r²SCAN run on CaMg2F6 (calcium magnesium fluoride) [P-31m] finished: calculated band gap = 8.22 eV
r²SCAN run on CsSc4S6 (cesium scandium sulfide) [C2/m] finished: surface energy of the lowest termination of the easiest face = 0.25 J/m²